First-principles data

crystal & symmetry & system & functional & remark & result \\
\hline
Mg$_{2}$HgCdS$_{4}$ & I$\bar{4}$2m, no. 121 & - & HSE06 & - & computed band gap 2.6 eV \\
KAlTiO$_{4}$ & P31c, no. 159 & - & HSE06 & - & computed band gap 6.0 eV \\
tetragonal barium peroxide & I4/mmm, no. 139 & - & a photodiode's simulation (drift-diffusion, with HSE06's gap and AMSET on r2SCAN's bands) & - & photodiode bandwidth 1.26 GHz; bandwidth-efficiency product 1.26 GHz; saturation current density 149.5 A/cm²; quantum efficiency at 193 nm 100 % \\
AgPbI$_{3}$ & Cmc2$_{1}$, no. 36 & - & a learned potential, harmonic, on a structure that the potential relaxed and DFT didn't & - & lowest optical phonon at Γ (negative if imaginary) by a learned potential 17 cm⁻¹; highest phonon at Γ without the LO shift by a learned potential 128 cm⁻¹; lowest phonon among the waves that double the cell (negative if imaginary) by a learned potential 4 cm⁻¹; most imaginary phonon (negative, or 0 if there is none) by a learned potential 0 cm⁻¹; top of the phonon spectrum by a learned potential 133 cm⁻¹; mean phonon frequency by a learned potential 69 cm⁻¹ \\
tetragonal PdO & P42/mmc & - & r2SCAN & - & net magnetic moment 0.0 μB/atom \\
SrNi$_{4}$Cu$_{8}$ & I4/mmm, no. 139 & - & r2SCAN & - & shear modulus 52 GPa; Young's modulus 137 GPa \\
spinel ZnGa2O4 & Fd-3m & - & r2SCAN & - & mean linear thermal expansion at 300 K in the full quasi-harmonic approximation by r2SCAN 6.9 10⁻⁶/K; share of the positive part of the expansion at 300 K that modes with a negative Grüneisen parameter cancel, by r2SCAN 0.00 %; mismatch of the mean linear thermal expansion from 300 to 1000 K with 11 × 10⁻⁶/K by r2SCAN 2.74 10⁻⁶/K \\
GdInO3 & P63cm & - & r2SCAN, with HSE06's ε∞ & - & highest vibration at Γ, with the longitudinal shift 645 cm⁻¹ \\
Cu$_{5}$Si$_{2}$ & Cmcm, no. 63 & - & r2SCAN+rVV10 & - & net magnetic moment 0.0 μB/atom \\
CaAg$_{2}$Ge$_{2}$ & I4/mmm, no. 139 & - & r2SCAN & - & formation energy -0.3 eV/atom \\
Sr3TaAs3O & Pnma & - & r2SCAN & - & lattice thermal conductivity in its best direction at 300 K by the Boltzmann equation in r2SCAN 4.07 W/(m K) \\
ThSe & Fm-3m & - & r2SCAN & - & net magnetic moment 0.0 μB/atom \\
Mo$_{3}$MnB$_{4}$ & Pm, no. 6 & (012) facet & r2SCAN & - & surface energy 2.7 J/m2 \\
Ti$_{10}$Sn$_{3}$Sb$_{3}$ & P$\bar{6}$2m, no. 189 & - & r2SCAN+rVV10 & - & formation energy -0.5 eV/atom \\
Co$_{7}$Al$_{3}$ & P4/mmm, no. 123 & (111) facet & r2SCAN & - & surface energy 2.4 J/m2 \\
Ca$_{3}$ZnS$_{4}$ & P$\bar{4}$3m, no. 215 & - & Slack's formula on r2SCAN's elastic constants & - & lattice thermal conductivity at 300 K by Slack's formula 0.4 W/(m K) \\
ZrMn$_{4}$Ga$_{4}$Al$_{4}$ & I4/mmm, no. 139 & - & r2SCAN & - & density 5.95 g/cm³; energy above competing phases 60 meV/atom; cohesive energy 3.72 eV/atom; states at Fermi level 0.56 per eV per atom \\
Cs$_{2}$KTa(O$_{2}$)$_{4}$ & I$\bar{4}$2m, no. 121 & - & r2SCAN & - & bulk modulus 31 GPa \\
Nd$_{4}$AsTe$_{3}$ & C2/m, no. 12 & - & r2SCAN+rVV10 & 4f moments left out & net magnetic moment 0.0 μB/atom \\
V$_{3}$C & Immm, no. 71 & - & r2SCAN & the magnetic order is undecided & largest atomic moment 0.71 μB; magnetisation 0.00 T; size of the spin polarisation at Fermi level 0.00 %; lead of parallel spins over the best other order -3.5 meV per magnetic atom \\
Sr$_{4}$LaTe$_{5}$ & I4/mmm, no. 139 & - & r2SCAN+rVV10 & - & density 5.19 g/cm³; energy above competing phases 19 meV/atom; cohesive energy 4.43 eV/atom; states at Fermi level 0.21 per eV per atom \\
Rb$_{2}$Zn$_{3}$S$_{4}$ & Ibam, no. 72 & - & r2SCAN & - & net magnetic moment 0.0 μB/atom \\
Y$_{2}$TeI$_{2}$ & R$\bar{3}$m, no. 166 & - & r2SCAN+rVV10 & - & net magnetic moment 0.0 μB/atom \\
PaCl$_{4}$F & I4/m, no. 87 & - & r2SCAN+rVV10 & - & computed band gap 2.6 eV \\